Computed values

| Compound | Space group | System | Theory | Remark | Result |
|---|---|---|---|---|---|
| SiH2I2 adsorbed on a silicon-terminated CoSi2(111) slab precovered with 6.3 iodine atoms per nm² | - | lateral cell area: 1.12 nm² | rev-vdW-DF2 | the layer has a lower arrangement that the search missed | q_ads (Bader) -0.03 e; change in work function due to adsorption 0.16 eV; harmonic ν_max of the adsorbate 2176 cm-1 |
| tetragonal (P42/nmc) Hf0.5Zr0.5O2 doped with Mg on 3.12% of the cation sites, with compensating vacancies on 1.56% and uncompensated vacancies on 1.56% of the O sites | - | stress-free, Zr16Hf15MgO62 SQS supercell, one configuration | r2SCAN+rVV10 | not checked against measurements | shortest lattice parameter of the pseudocubic cell 5.062 angstrom; second-longest pseudocubic lattice parameter 5.067 angstrom; largest of the three pseudocubic cell lengths 5.168 angstrom |
| zinc blende gallium phosphide | F-43m | interstitial Co (Co_i) diffusion, path: the lowest for long-range travel, charge +1 | DFT (PBEsol) | a rival form or path lies close; not checked against measurements | pressure derivative of the migration barrier, dE_m/dP 4.7 Å^3; dE_m/dε for in-plane biaxial strain, (001) plane (ε > 0 in tension, min. over orientations) -33 meV/%; strain derivative of the migration barrier for biaxial strain in the (001) plane (tensile positive), maximum over orientations -24 meV/%; min. dE_m/dε over orientations (uniaxial stress ∥ [110], tensile ε > 0) -19 meV/%; max. dE_m/dε over orientations (uniaxial stress ∥ [110], tensile ε > 0) -9 meV/% |
| α-quartz SiO2(10-10) with 7.6 vicinal silanols per nm² | - | etch step (*O)3SiF + HCl(g) → (*O)2SiClF + *OH (HCl breaking the Si-O back bond), 1.31 nm² cell | transition-state theory on rev-vdW-DF2//r2SCAN+rVV10 | r2SCAN+rVV10 missed its lab check on barriers | log₁₀[r(1 Torr, 25 °C)/s⁻¹] for reaction from the gas phase (r per free site) -25.4; log₁₀[r(1 Torr, 250 °C)/s⁻¹] for reaction from the gas phase (r per free site) -13.7; log₁₀[r(1 Torr, 600 °C)/s⁻¹] for reaction from the gas phase (r per free site) -7.4; log10 of the elementary-step rate constant in s⁻¹ from the adsorbed state at T = 25 °C -23.1; log10 of the elementary-step rate constant in s⁻¹ from the adsorbed state at T = 250 °C -8.1; log10 of the elementary-step rate constant in s⁻¹ from the adsorbed state at T = 600 °C -0.2 |
| hydroxylated m-ZrO2(-111) at a bridging OH coverage of 4.5 nm⁻² | - | Zr atom (in C7H11NZr; bonded to N and 5 C, and to 3 O of the surface) of the adsorbed product of the step O-H* + O-Zr(C5H5)(NMe2)2* → (O)2Zr(C5H5)(NMe2)* + HNMe2 (earlier: ZrCp(NMe2)3 binds at O-H and loses NMe2 as HNMe2), coverage = 0.75/nm2 | PBEsol ΔSCF on r2SCAN+rVV10 geometries | its lab check passed, but had no case like this; the product may have lower forms; less sure for a transition metal in a compound | ΔE_B(Zr 3d5/2) relative to the substrate line -0.45 eV |
| monoclinic hafnium oxide | - | Sn-for-Hf substitution neighboring a Si-for-Hf substitution (Sn_Hf–Si_Hf), charge +1, spin 1/2, about C1 symmetry, nucleus: Sn with 6 O at 1.99 to 2.11 Å, part of the defect, 4.86 Å from the atom with the most spin | DD-PBE0 on HSE06 geometries | the isotropic part lacks core polarization | Fermi contact term of the ¹¹⁹Sn hyperfine interaction 2.82 MHz; axial component b of the tin-119 hyperfine tensor (A∥ = A_iso + 2b) -0.25 MHz |
| OH-terminated β-Ga2O3(010) with 5.8 terminal OH/nm² plus 5.8 bridging OH/nm² | - | reaction O-H* + AlCl3 → O-AlCl2* + HCl (first ligand exchange), lateral cell area of 1.37 nm² | RPBE//r2SCAN+rVV10 | r2SCAN+rVV10 missed its lab check on barriers; a lower path may exist; the path ends above the lowest product, and the step's own rise may be far lower; the saddle may be that of another motion | overall barrier height, largest energy difference between any state and a later, higher one, counting desorption 0.67 eV |
| isolated Ti adatom at the A step of stepped Pd(111) (square microfacet) | - | - | transition-state theory on r2SCAN+rVV10 with PBEsol's prefactor | this method missed its lab check on barriers; the adatom is metastable, as it's lower once it enters or rearranges the surface; the slab's magnetism may be an artefact | downhill hop rate across the step edge, per path, 25 °C 1.1e-09 s⁻¹; downhill hop rate across the step edge, per path, 100 °C 2.4e-05 s⁻¹; downhill hop rate across the step edge, per path, 250 °C 2.0 s⁻¹; downhill hop rate across the step edge, per path, 400 °C 1100 s⁻¹ |